Calculated properties

1. gaseous Fe(CO)3(PF3), name: tricarbonyl(trifluorophosphine)iron: binary-encounter-Bethe (BEB) theory on Hartree-Fock orbitals with an ωB97M-V threshold (remark: not checked against measurements; its ionization threshold is unsure; a ground state's spin is unsure) total electron-impact ionization cross section at 10 eV 0.394 Å², total electron-impact ionization cross section at 12 eV 0.832 Å², total electron-impact ionization cross section at 15 eV 1.43 Å², total electron-impact ionization cross section at 20 eV 2.88 Å², total electron-impact ionization cross section at 30 eV 7.31 Å², total electron-impact ionization cross section at 50 eV 12.3 Å²
2. ferroelectric Pca2_1 HfO<sub>2</sub>(001) film sandwiched between W(110) electrodes under short-circuit conditions, 8 cation planes thick, electrodes of bcc tungsten strained to match the film, sharp single-domain model, polarization counted from cubic fluorite, 1/2 O removed and 1/2 N added for every outermost cation at the top interface, polarized toward the top interface: r2SCAN+rVV10 (remark: the same calculation in HSE06 missed its lab check) electron barrier (interface that the polarization points away from) 1.72 eV, electron barrier (interface that the polarization points toward) 1.38 eV, hole barrier (interface that the polarization points away from) 3.23 eV, hole barrier (interface that the polarization points toward) 3.57 eV
3. Mo(110) with half a monolayer of O adsorbed at three-fold hollows in a (2×1) pattern, surface Mo atom (bonded to O and 10 Mo, and to F of the adsorbate; 1.2 Å below the adsorbate-free surface's top heavy atom; one of 3 alike) beside reacted ClF3 (split into Cl (on Mo) and 3 × F (on Mo)), coverage 0.89 × 10¹⁴ cm⁻²: PBEsol ΔSCF on r2SCAN+rVV10 geometries (remark: its lab check passed, but had no case like this; other products may be lower) core-level Mo 3d5/2 binding energy (from the Fermi level, calibrated to one measured line) 228.15 eV, core-level Mo 3d5/2 binding-energy shift (relative to the substrate's own line) 0.26 eV
4. F-terminated α-cristobalite SiO<sub>2</sub>(101) (4.9 F/nm²), surface Si atom (bonded to 3 O, and to C of the adsorbate; 1.4 Å below the adsorbate-free surface's top heavy atom) beside reacted CF2 (turned into CF3 (with F from the slab, on Si)), coverage 0.61 × 10¹⁴ cm⁻²: HSE06 ΔSCF on r2SCAN+rVV10 geometries (remark: its lab check passed, but had no case like this; other products may be lower) core-level Si 2p3/2 binding energy (from the vacuum level of the adsorbate-free surface, calibrated to one measured line) 109.49 eV, core-level Si 2p3/2 binding-energy shift (relative to the substrate's own line) -0.35 eV
5. monoclinic ZrO2 [P21/c], Al on Zr's site next to Si on Zr's site, charge 0, spin 1/2, about C1 symmetry, nucleus: O with 1 O at 2.12 Å and 3 Zr at 2.16 to 2.22 Å, with the most spin: hybrid DFT (HSE06) (remark: a lower, rearranged state exists) net p spin on the atom (in its PAW sphere) 0.488 electrons
6. hydroxyl-terminated monoclinic HfO<sub>2</sub>(-111) with 2.3 terminal and 2.3 bridged OH per nm², band of the Si-O stretch of O bonded to Hf and Si (one mode per cell) at the reacting site after the step O-H* + Si2Cl6 → O-Si(SiCl3)Cl2* + HCl (SiCl3 = trichlorosilyl), slab model with a cell area of 1.3 nm²: r2SCAN+rVV10 (remark: the product may have lower forms) mean length of the stretching bonds 1.641 Å, Cartesian force constant between the bond's two atoms (along the bond) 23.5 eV/Å²
7. S in place of one Al atom 5.7 Å below the Al-terminated NiAl(100) surface: BEEF-vdW on rescaled rev-vdW-DF2 geometries (remark: the same calculation in rev-vdW-DF2 missed its lab check on pure metals; the clean slab may be magnetic) substitution energy (S taken from gaseous H2S minus H2, Al returned to solid Al) 2.68 eV
8. one adsorbed titanium atom at a step with a triangular microfacet (B type) on the (111) surface of aluminum: RPBE (remark: the same calculation in r2SCAN+rVV10 missed its lab check on metal adatoms; the adatom is metastable, as it's lower once it enters or rearranges the surface; functionals disagree on its spin) adsorption energy at the step's foot, from the free atom (negative if bound) -3.942 eV
9. amorphous In-Ga-Zn-O (In:Ga:Zn = 5:1:6), nearest metal to an H on metal at an O vacancy holding two H (charge 0): HSE06 ΔSCF on r2SCAN geometries (remark: not checked against measurements; a learned potential made the glass; most sites include a lasting rearrangement of the glass) core-level In 3d binding-energy shift (relative to its element's mean in the defect-free film, mean over 4 sites where that is In) -0.01 eV, core-level In 3d binding-energy shift (relative to its element's mean in the defect-free film, lowest of 4 sites where that is In) -0.19 eV, core-level In 3d binding-energy shift (relative to its element's mean in the defect-free film, highest of 4 sites where that is In) 0.13 eV, scatter (1σ) of the core-level In 3d binding-energy shift (over 4 sites where that is In) 0.14 eV
10. the aqueous cleavage of the Si-N bond of Si(OH)3-NHSi(OH)3 (a cluster model of silicon nitride) by H3PO4 with H3O⁺, 3 further explicit waters, etchant at 1 mol/L, its parts already together, associative path: r2SCAN-D4/SMD//B3LYP-D4 (remark: this method missed its lab check; ωB97M-V's Si-N barriers are far below those from measured etch rates) Gibbs energy barrier at 25 °C (largest rise from the reactants or any minimum reached first) 40.8 kJ/mol, log10 of the Eyring rate per bond in s⁻¹ (25 °C, 1 mol/L of preassociated etchant) 5.6
11. Al<sub>8</sub>SbAs<sub>7</sub> [F-43m], Mo<sub>Al</sub> defect, ordered alloy, 16e site, 3 As + 1 Sb neighbours at a mean 2.49 Å: hybrid DFT (HSE06) emission width at 300 K (hole capture at charge 0) 0.26 eV
12. Cu (copper) [Fm-3m], Co-S pair (Co on Cu's site and S on Cu's site), 108 atoms in the defect-free supercell: DFT (r2SCAN) (remark: not checked against measurements; a lower filling of the d orbitals may be missing; only an order of magnitude, with no vibrational entropy) log10 of the equilibrium pairing constant (the pairs' concentration over the product of the lone atoms', all per host atom, in dilute solution at 100 °C) 1.8, log10 of the equilibrium pairing constant (the pairs' concentration over the product of the lone atoms', all per host atom, in dilute solution at 400 °C) 1.7
13. amorphous In-Ga-Zn oxide (In:Ga:Zn = 1:4:1), O atom (bonded to 3 Ga; 2.84 Å from the defect) at interstitial H (charge -1; as H on metal; nearest metals Ga at 1.6 Å, Zn at 2.4 Å, Ga at 2.8 Å, Zn at 2.9 Å and Ga at 3.0 Å): HSE06 on r2SCAN geometries (remark: such values missed their lab check; a learned potential made the glass; usually not the lowest form at this charge; the sign means little, as η is near 1) quadrupole coupling C_Q of ¹⁷O 4.06 MHz
14. amorphous phase of GeS<sub>2</sub>, reaction Ge-S + HCl → Ge-Cl + H-S of one molecule with one Ge-S bond, one bond chosen as representative, 2.27 Å long, coordination 4 S at the attacked Ge and 2 Ge at the leaving S, angle at that S 82°: r2SCAN+rVV10 (remark: this method missed its lab check on reaction energies; a learned potential made the glass) free energy of reaction (each gas at 1 bar, 25 °C) 0.36 eV, free energy of reaction (each gas at 1 bar, 400 °C) 0.90 eV, free energy of reaction (each gas at 1 bar, 900 °C) 1.59 eV
15. the reaction Sc(Me-amd)3* → Sc(CH3NC(CH3)NCH2)(Me-amd)2* + H* on Al/Sc-terminated Al3Sc(111) precovered with 2.0 Me-amd per nm², 2.03 nm² cell, Me-amd: N,N'-dimethylacetamidinate: rev-vdW-DF2 (remark: the layer rearranges into a higher form than its reference, and a lower one may exist) C-H distance in the transition state (breaking bond) 1.66 Å, magnitude of the transition state's imaginary frequency (rigid slab) 880 cm-1, net Bader charge on the adsorbate in the transition state -1.46 e, zero-point correction to the forward barrier -0.16 eV
16. Ga<sub>2</sub>O<sub>3</sub> (amorphous), Ga atom (neighbours O at 1.82, 1.84, 1.85 and 1.91 Å; nearest metal Ga at 2.89 Å; 3.97 Å from the defect) at an O vacancy holding one H (charge 0; as H on metal; the missing O was bonded to 3 Ga; nearest metals Ga at 1.8 Å, Ga at 2.3 Å, Ga at 2.8 Å, Ga at 3.1 Å and Ga at 3.6 Å): HSE06 on r2SCAN geometries (remark: not checked against measurements; a learned potential made the glass; this method's Ga and In couplings were 30 to 70% too small in two measured radicals; the isotropic part lacks core polarization; this form is never the stable one in HSE06) isotropic ⁶⁹Ga hyperfine coupling 227 MHz, principal ⁶⁹Ga hyperfine value (smallest in size) 219 MHz, principal ⁶⁹Ga hyperfine value (middle in size) 219 MHz, principal ⁶⁹Ga hyperfine value (largest in size) 243 MHz